reaction PtO(MeCp)* → Pt(MeCp)* + O* on Pt(111) / rev-vdW-DF2 / Pt-O distance in the transition state (breaking bond): 2.42 Å / magnitude of the transition state's imaginary frequency (rigid slab): 170 cm-1 / net Bader charge on the adsorbate in the transition state: -0.38 e / zero-point correction to the forward barrier: -0.04 eV